| Compound | Symmetry | Theory | Density of states within about 0.4 eV of the Fermi level [states/eV per atom] |
|---|---|---|---|
| In3Ga4N6As | Cm | DFT-PBEsol | 0.058 |